First-principles data

SevenNet-0 (machine-learned potential) gives SrMnCoAs2 [F222] a Debye temperature from elastic constants of 243.8 K.